Simulation summary

We ran BEEF-vdW on a freestanding sheet of Zr4SnSe10 [No. 12] (1 layer) (remark: doubtful: it includes the strain energy of another functional's geometry) and found that its formation energy from the elements is -1.06 eV atom⁻¹.

When a (11-20) slab of Zr4InC2S [No. 187] (8.4 Å film) is calculated with DFT (r2SCAN), the work function Φ is 3.07 eV.

When an Ag-for-Au substitution (Ag_Au) in LaAu2Ge2 [No. 139] (1 in 10) is calculated with MACE-MPA-0 (machine-learned potential), the energy of substitution is 0.22 eV.

When RuNi2Al3 [P4/mmm] is calculated with DFT (r2SCAN), the DOS within ~0.2 eV of EF is 0.333 states/eV per atom.

We ran hybrid DFT (HSE06) on a (10-11) slab of MgZn2N2 [No. 164] (12.8 Å film) and found that its theoretical E_gap is 1.29 eV.

When a (100) slab of SnHg3Se4 [No. 121] (12.5 Å film) is calculated with PET-OMAD-S (machine-learned potential), the surface energy γ is 0.29 J/m^2.

We ran DFT-PBEsol on CsKNH5 [No. 8] (remark: doubtful) and found that its electron band mass is 0.96 m_0.

When a neutral Al vacancy (V_Al) (site 4 of 5) in Al5PAs2Sb2 [No. 160] (70-atom cell) is calculated with DFT-PBEsol (remark: doubtful: the moment doesn't fit the electron count, so bands are partly filled on this k-mesh), the net spin magnetization integrated over the cell is 0.751 μB and the largest local magnetic moment (spin contribution) is 0.153 μB.

We ran DFT (r2SCAN) on a S-for-O substitution (S_O) in CaScAsO [No. 51] (1 in 8) and found that its energy of substitution is 3.56 eV.

When an As-for-P substitution (As_P) (9-fold site) in MgCo6P4 [No. 187] (1 in 12) is calculated with DFT (LDA), the DOS within ~0.4 eV of EF is 0.600 states/eV per atom.

We ran OFR2 on a Re-for-Mn substitution (Re_Mn) in BaMnRhP2 [No. 119] (1 in 5) and found that its DOS within ~0.4 eV of EF is 0.546 states/eV per atom.

We ran B1WC on an O-for-F substitution (O_F) (10-fold site) in β1-K2ThF6 (5.56% O) (remark: doubtful) and found that its theoretical largest energy gap near the Fermi level is 4.115 eV.

We ran B3LYP on a neutral Hg-on-Te antisite (next to 2 Cd and 2 Hg) in Cd4HgS3Te2 [Cm] (30-atom cell) and found that its theoretical largest energy gap near the Fermi level is 1.546 eV and its theoretical energy gap between occupied and unoccupied states is 1.546 eV.

We ran DFT (r2SCAN) on an Au-for-Mg substitution (Au_Mg) (site 5 of 7) in Mg14ZrAl [No. 38] (1 in 28) and found that its a-axis length is 10.07 Å, its cell parameter along the b axis is 6.163 Å, its lattice constant c is 11.05 Å, its average nearest-neighbor distance at the 12-coordinate dopant site is 3.066 Å and its per-atom volume change ΔV/V0 is -2.245 %.

We ran SOGGA on a neutral Co vacancy (V_Co) (next to 4 Co and 4 Fe) in Fe3Co4 [No. 160] (28-atom cell) and found that its DOS within ~0.4 eV of EF is 1.017 states/eV per atom, its spin polarisation of the electronic states near the Fermi level is -60.71 %, its net spin magnetization integrated over the cell is 56.87 μB and its largest local magnetic moment (spin contribution) is 2.696 μB.

We ran hybrid DFT (HSE06) on the (010) surface of La2NiTiO6 [P21/c] (11.1 Å film) and found that its average nearest-neighbor distance is 2.018 Å, its distance between the top and bottom atomic planes of the slab is 10.30 Å and its shortest interatomic contact is 1.813 Å.